First-principles data

Mg2In9Sn in P4/mmm by r2SCAN meta-GGA -> density of states within about 0.4 eV of the Fermi level 0.407 states/eV per atom
RhPt2Ge4 in C2/m, (010) surface, 5.0 Å film by r2SCAN meta-GGA -> work function 4.68 eV
TiAg2Cu3Al4 in Cm, No. 8, (010) slab, 8.3 Å thick film by r2SCAN meta-GGA -> mean distance to the nearest neighbour 2.523 Å, distance between the film's outermost nuclei 6.660 Å, shortest distance between two atoms 2.392 Å
Hf2O in Pnnm by r2SCAN meta-GGA -> density of states within about 0.2 eV of the Fermi level 0.270 states/eV per atom
SrGaSi in P-6m2, No. 187, indium atom occupying a gallium lattice site, 1/8 substitution by r²SCAN+SOC (remark: doubtful: it includes the strain energy of another functional's geometry) -> substitution energy 0.54 eV
Mg7Zn in P3m1, No. 156, neutral zinc vacancy, 72-site supercell by r2SCAN meta-GGA -> density of states within about 0.4 eV of the Fermi level 0.328 states/eV per atom
Co2Cu5Al in Pmm2, No. 25 by MACE-MPA-0 (machine-learned potential) -> bulk modulus 138 GPa
Pb3CdSnTe5 in Cm, No. 8, (010) slab, 4.5 Å thick film by r2SCAN meta-GGA -> surface energy 0.16 J/m2
Lu3Sb3TeO12 in P1 by HSE06+D3 -> calculated band gap 3.29 eV
α-cuprous aluminum tetrabromide in P-42c, No. 112, (101) slab, 15.0 Å thick film by r2SCAN meta-GGA -> surface energy 0.09 J/m2
HfCoNiSi3 in R3m, No. 160, neutral cobalt self-interstitial, 24-site supercell, all Δμ = 0 relative to the elemental phases by DFT (PBEsol) -> defect formation energy -1.04 eV
wurtzite boron monophosphide, (10-10) slab, 11.0 Å thick film by DFT (PBEsol) -> electron affinity 4.54 eV
La2ScPt4Al3 in P-4m2, No. 115 by optPBE-vdW -> density of states within about 0.4 eV of the Fermi level 0.748 states/eV per atom
ZrMo4 in I4/m, No. 87, (100) slab, 10.7 Å thick film by HSE06 hybrid DFT -> work function 4.31 eV
CaTlI3, Cd substituting for Tl in a sheet, 1 in 6 by DFT-LDA (remark: doubtful) -> electron affinity 4.31 eV
V6GeAs in Pm-3 by PET-OMat-S (machine-learned potential) -> energy of mixing from V3Ge and V3As in the Pm-3n structure -7.076 meV/atom
YZrMo4 in F-43m, No. 216, hafnium atom occupying a zirconium lattice site, 1/4 substitution by r2SCAN meta-GGA -> density of states within about 0.4 eV of the Fermi level 0.858 states/eV per atom
Hf2ZrNbN4 in I-4m2, No. 119, neutral nitrogen vacancy (next to 3 Hf, 1 Nb and 2 Zr), 32-site supercell, all Δμ = 0 relative to the elemental phases by PET-MAD-S 1.6 (machine-learned potential) -> defect formation energy 2.74 eV
nickelous sulfate in Cmcm, No. 63, neutral sulfur self-interstitial, 48-site supercell, all Δμ = 0 relative to the elemental phases by DFT (PBEsol) (remark: not the ground state) -> defect formation energy 3.74 eV
orthorhombic gadolinium(III) fluoride, (010) slab, 10.4 Å thick film by HSE06 hybrid DFT -> largest spin moment on one atom 6.845 μB
Sn4Te5 in P-3m1 by r2SCAN meta-GGA (remark: doubtful: it includes the strain energy of another functional's geometry) -> energy of formation -0.24 eV/atom
Ti4CoNiAl5 in Pm by MACE-MPA-0 (machine-learned potential) -> energy of formation -0.44 eV/atom
Ge2O3 in R-3, No. 148 by rev-vdW-DF2 -> onset of strong absorption (10 per μm) 3.500 eV, reflectance at 589 nm 15.12 %, refractive index at 589 nm 2.273, extinction coefficient at 589 nm 0.000, refractive index at 193 nm 1.910, extinction coefficient at 193 nm 0.836
BaZn2InSn in P4/nmm, No. 129, (100) slab, 4.6 Å thick film by vdW-DF-C09 -> work function 3.03 eV
InGa3Te4 in P6_3mc, No. 186, zinc atom occupying a gallium lattice site (site 1 of 3), 1/18 substitution by rVV10 -> density of states within about 0.4 eV of the Fermi level 0.103 states/eV per atom
Sc2Cu2In in P4/mbm, No. 127, (100) slab, 3.6 Å thick film by SCAN+rVV10 -> density of states within about 0.2 eV of the Fermi level 1.033 states/eV per atom
Sr2PdIn2Sn4 in I4/mmm by DFT (PBEsol) (remark: without LO-TO splitting) -> top optical phonon 162 cm-1
In3Bi2SbS6 in Cm, No. 8 by r²SCAN+rVV10+SOC -> volume 26.5 Å³/atom
RuO2 in Pa-3, Pt substituting for Ru, 1 in 8 by HSE06 hybrid DFT -> density of states within about 0.4 eV of the Fermi level 0.249 states/eV per atom
V2CoNiSi2 in P-4m2 by optPBE-vdW -> density of states within about 0.4 eV of the Fermi level 1.146 states/eV per atom
Ga2Se5 in C2/m, sheet, 1 layer by MGGAC -> electron affinity 3.82 eV
Sr2Pd2Zn3 in C2/m, No. 12, neutral boron in an interstitial position, 28-site supercell by vdW-DF2 -> density of states within about 0.4 eV of the Fermi level 0.446 states/eV per atom